PBEsol run on As6 Ga7 N1 [R3m] finished: formation energy per atom = -0.2 eV atom⁻¹